KTaO3 (C2/c), neutral Ta vacancy (4-fold site), 40-atom cell, from the pure elements by r2SCAN meta-GGA -> defect formation energy 12.22 eV
Sn5Ge8Si (Cm) by r2SCAN meta-GGA -> lattice parameter along the a axis 7.335 Å, unit-cell parameter b 4.235 Å, unit-cell edge length c 24.37 Å
FeCo3Ni8 (P-31m), (10-10) surface, 3.7 Å film by HSE06 hybrid DFT (remark: doubtful: it includes the strain energy of another functional's geometry) -> E_surf 1.72 J/m²
Au2Cu4Sn3Bi3 (P3m1), neutral Cu vacancy (site 1 of 4), 36-atom cell by DFT (PBEsol) -> mean density of states in a window of roughly ±0.4 eV centred on EF 0.418 states/eV per atom
Sr3Ta2TiO9 (P-3m1), neutral O vacancy (next to 1 Ta and 1 Ti), 30-atom cell, from the pure elements by r2SCAN meta-GGA -> defect formation energy 6.90 eV
PtAlO4 (I41md), neutral Pt vacancy, 24-atom cell by MS-PBEl -> mean density of states in a window of roughly ±0.4 eV centred on EF 0.621 states/eV per atom
Ca5NbO6 (C2/m) by optB86b-vdW -> mean density of states in a window of roughly ±0.4 eV centred on EF 0.504 states/eV per atom
Sc3Co2In4 (P-6), neutral Sc antisite on the In site (10-fold site), 27-atom cell, from the pure elements by HSE06 hybrid DFT (remark: doubtful: it includes the strain energy of another functional's geometry) -> defect formation energy -0.03 eV
Au5CuBi4, (110) film, about 12 Å thick, with Sb for the outermost Bi by HSE06 hybrid DFT -> vacuum work function 4.65 eV
HfMn8Al3 (P3m1) by r2SCAN meta-GGA (remark: doubtful) -> mean density of states in a window of roughly ±0.4 eV centred on EF 0.838 states/eV per atom, degree of spin polarisation around EF -31.58 %, maximum local spin moment 3.267 μ_B
Y2Ir3Ga (P63/mmc) by PET-MAD-S 1.6 (machine-learned potential) -> C44 44.42 GPa, Poisson's ratio (Hill) 0.313, aggregate compressional wave velocity VP 4.394 km s⁻¹, transverse elastic wave velocity in the polycrystal 2.291 km s⁻¹, θD from elastic constants 292.1 K
Ta2NbSe12I (P-421c) by DFT (PBEsol) (remark: doubtful: the cells may differ in a second way, such as a distortion that only some of them made, so their differences needn't come from the stated change) -> energy relative to the composition-weighted average of Nb3Se12I and Ta3Se12I in their P4/mnc forms -4.61 meV atom⁻¹
Lu3Au3Sb4 (I-43d), Sb-site As, 1 in 16 by HSE06 hybrid DFT -> energy of substitution 0.07 eV
L12 AuCu3 (Pm-3m), Li substituting for Cu, 1 in 24 by HISS -> mean density of states in a window of roughly ±0.4 eV centred on EF 0.218 states/eV per atom
MnAu6Ag2 (C2/m), (001) surface, 16.4 Å film by DFT (PBEsol) -> magnetization M 0.48 Bohr magnetons per atom
Ca4MgTe4S (Immm) by mBEEF -> formation enthalpy -1.71 eV per atom
(110)-oriented YSc2Al surface (P4mm), 11.7 Å film by DFT (PBEsol) -> mean density of states in a window of roughly ±0.2 eV centred on EF 1.391 states/eV per atom
rhombohedral Sb, substitutional Zr, 1 in 54 by N12 -> energy of substitution 0.28 eV
TiZrTaSe6 (R3), 2D slab, 1 layer by HSE06+D3(BJ) (remark: doubtful) -> mean density of states in a window of roughly ±0.2 eV centred on EF 0.365 states/eV per atom
GaAl3N2As2 (P3m1) by MVS -> mean density of states in a window of roughly ±0.4 eV centred on EF 0.077 states/eV per atom
Ti3Pd4Ag (Pmma) by HSE06 hybrid DFT -> mean density of states in a window of roughly ±0.4 eV centred on EF 0.466 states/eV per atom, degree of spin polarisation around EF 8.28 %, maximum local spin moment 0.836 μ_B
(100)-oriented Fr4TlBr5 surface (I4), 11.3 Å film by r2SCAN meta-GGA -> average nearest-neighbour interatomic distance 3.409 Å, slab thickness d between the centres of the outermost atoms 10.42 Å, minimum interatomic distance 3.008 Å
Zr5Te6 (P-3m1), Zr-site Ru (site 1 of 4), 1 in 15 by HSE06 hybrid DFT -> mean density of states in a window of roughly ±0.4 eV centred on EF 0.489 states/eV per atom
NbMoO5 (P4/nmm) by r2SCAN meta-GGA -> mean density of states in a window of roughly ±0.4 eV centred on EF 0.325 states/eV per atom
CaCuO2 (Cmmm), neutral Ca vacancy, 32-atom cell by HSE06 hybrid DFT -> mean density of states in a window of roughly ±0.4 eV centred on EF 0.192 states/eV per atom
(11-20)-oriented Co3Al4 surface (R3m), 6.8 Å film by DFT (PBEsol) -> vacuum work function 4.26 eV
Rb2AgCoCl6 (P-3m1) by TM -> electron effective mass 2.07 mₑ
YAg4Al8 (C2/m), neutral Ag vacancy, 26-atom cell by DFT (PBEsol) -> mean density of states in a window of roughly ±0.4 eV centred on EF 0.315 states/eV per atom
CoSn4 (Ccce) by r2SCAN meta-GGA -> formation enthalpy 0.07 eV per atom
K3Na3Pt3SbTe5 (Cm), close pair by HISS (remark: doubtful: it includes the strain energy of another functional's geometry) -> pair binding energy (negative = bound) -0.242 eV
(110)-oriented InP surface, 18.7 Å film by HSE12s -> calculated band-gap energy 1.69 eV [observed: bulk InP (sphalerite, F-43m): band gap 1.35 eV (at Γ)]
ScZn3AlO6 (R3m), neutral O vacancy (site 2 of 6), 33-atom cell, from the pure elements by r2SCAN+rVV10 -> defect formation energy 4.23 eV